DFT results

1. the aqueous oxidation of the Si-H bond of SiH-H on an edge of a ten-atom cage cut from silicon and capped with H, as on a (100) face (a cluster model of silicon) by HO2⁻, 3 further explicit waters, etchant at 1 mol/L, multistep oxidation: ωB97M-V/C-PCM//B3LYP-D4 (remark: this method missed its lab check; probably too high, as this functional overestimates saddles with a long O-O bond) ΔG(25 °C) for separated reactants → TS2 (Si–H and O–O cleavage with H–O formation and H transfer) 71.6 kJ mol⁻¹